## gas-phase ion-pair formation e⁻ + SiMeI → SiMe⁺ + I⁻ + e⁻
PBE0-D3(BJ)//ωB97X-D3(BJ) results
remark: not checked against measurements
thermochemical onset at 0 K: 7.24 eV

## gas-phase EI fragmentation pathway SiH2ClBr + e⁻ → SiH2Br + Cl⁺ + 2e⁻
ωB97M-V//ωB97X-D3(BJ) results
remark: not checked against measurements
thermochemical onset at 0 K: 17.71 eV

## gas-phase dissociative ionization e⁻ + nOctSH → CH3CH2CH2CH2CH2CH2CH2CH2S + H⁺ + 2 e⁻, parent molecule: 1-octanethiol
PBE0-D3(BJ)//ωB97X-D3(BJ) results
remark: not checked against measurements
thermochemical onset at 0 K: 17.18 eV

## SOF⁺ formation from gas-phase SO2F (e⁻ + SO2F → SOF⁺ + O + 2e⁻)
PBE0-D3(BJ)//ωB97X-D3(BJ) results
remark: not checked against measurements
thermochemical onset at 0 K: 13.64 eV

## gas-phase dissociative electron attachment e⁻ + La(iPrCp)2 → La(iPrCp) + iPrCp⁻
r²SCAN-D4//ωB97X-D3(BJ) results
remark: not checked against measurements; a ground state's spin is unsure
thermochemical onset at 0 K: 2.40 eV

## the gas-phase dissociative ionization e⁻ + SnF3(OH) → SnF3 + OH⁺ + 2 e⁻
r²SCAN-D4//ωB97X-D3(BJ) results
remark: not checked against measurements
thermochemical onset at 0 K: 16.45 eV

## gas-phase dissociative ionization e⁻ + Co(EtCp)2 → Co(EtCp) + EtCp⁺ + 2 e⁻
ωB97M-V//ωB97X-D3(BJ) results
remark: not checked against measurements; a ground state's spin is unsure
thermochemical onset at 0 K: 11.57 eV

## gas-phase ion-pair formation e⁻ + CNMe → CH2NC⁺ + H⁻ + e⁻, parent molecule: methyl isocyanide
ωB97M-V//ωB97X-D3(BJ) results
remark: not checked against measurements
thermochemical onset at 0 K: 12.56 eV

## electron-induced dipolar dissociation of gaseous WOI into I⁻ and WO⁺
CCSD(T)//ωB97X-D3(BJ) results
remark: not checked against measurements; some of this molecule's thresholds have a large triples correction
thermochemical onset at 0 K: 7.98 eV

## gas-phase dissociative ionization e⁻ + BH(NHMe)2 → B(NHMe)2⁺ + H + 2 e⁻
ωB97M-V//ωB97X-D3(BJ) results
remark: not checked against measurements
thermochemical onset at 0 K: 9.87 eV

## gas-phase ion-pair formation e⁻ + Al(C5Me5)Me → Al(C5Me5)⁺ + CH3⁻ + e⁻
r²SCAN-D4//ωB97X-D3(BJ) results
remark: not checked against measurements
thermochemical onset at 0 K: 8.08 eV

## gas-phase dissociative ionization e⁻ + SiMe2(OEt) → SiMe2 + OEt⁺ (rearranged) + 2 e⁻
B2GP-PLYP-D3(BJ)//ωB97X-D3(BJ) results
remark: not checked against measurements
thermochemical onset at 0 K: 10.11 eV

## gas-phase dissociative ionization e⁻ + IrCp(CO)(PF3) → IrCp(CO)⁺ + PF3 + 2 e⁻
r²SCAN-D4//ωB97X-D3(BJ) results
remark: not checked against measurements
thermochemical onset at 0 K: 10.08 eV

## gas-phase EI fragmentation pathway SF4Cl + e⁻ → SF4 + Cl⁺ + 2e⁻
PBE0-D3(BJ)//ωB97X-D3(BJ) results
remark: not checked against measurements
thermochemical onset at 0 K: 13.40 eV

## gas-phase dissociative ionization e⁻ + AuMe → Au⁺ + CH3 + 2 e⁻
CCSD(T)//ωB97X-D3(BJ) results
remark: not checked against measurements
thermochemical onset at 0 K: 11.83 eV

## gas-phase dissociative ionization e⁻ + SnMeI3 → SnI3 + CH3⁺ + 2 e⁻
B2GP-PLYP-D3(BJ)//ωB97X-D3(BJ) results
remark: not checked against measurements
thermochemical onset at 0 K: 12.32 eV

## gas-phase dissociative electron attachment e⁻ + VMe → V⁻ + CH3
CCSD(T)//ωB97X-D3(BJ) results
remark: not checked against measurements
thermochemical onset at 0 K: 1.76 eV

## the gas-phase ion-pair formation e⁻ + SiH(SH) → SiH⁺ + SH⁻ + e⁻
B2GP-PLYP-D3(BJ)//ωB97X-D3(BJ) results
remark: not checked against measurements
thermochemical onset at 0 K: 9.44 eV

## gas-phase DEA pathway of Co(CO)2(NO)(PH3) with Co(CO)(NO)(PH3)⁻ as the ionic fragment and CO as the neutral fragment
B2GP-PLYP-D3(BJ)//ωB97X-D3(BJ) results
remark: not checked against measurements
thermochemical onset at 0 K: 0.66 eV

## neutral F loss channel in DEA to gaseous CF3CH2OCF2CHF2 leaving CHF2CFOCH2CF3⁻ as a loosely bound complex, parent molecule: 1,1,2,2-tetrafluoroethyl 2,2,2-trifluoroethyl ether
r²SCAN-D4//ωB97X-D3(BJ) results
remark: not checked against measurements
thermochemical onset at 0 K: 1.88 eV

## gas-phase EI fragmentation pathway WCl4Br + e⁻ → WCl3Br + Cl⁺ + 2e⁻
r²SCAN-D4//ωB97X-D3(BJ) results
remark: not checked against measurements
thermochemical onset at 0 K: 15.93 eV

## OH⁺ + SiOF + 2e⁻ fragmentation channel of gas-phase SiOF(OH) under electron impact
r²SCAN-D4//ωB97X-D3(BJ) results
remark: not checked against measurements
thermochemical onset at 0 K: 18.11 eV

## reaction WF5(NCO)(g) + e⁻ → WF4(NCO)⁻(g) + F(g)
r²SCAN-D4//ωB97X-D3(BJ) results
remark: not checked against measurements
thermochemical onset at 0 K: 2.96 eV

## the gas-phase ion-pair formation e⁻ + SnMe(OH)2 → SnMe(OH)⁺ + OH⁻ + e⁻
PBE0-D3(BJ)//ωB97X-D3(BJ) results
remark: not checked against measurements
thermochemical onset at 0 K: 8.94 eV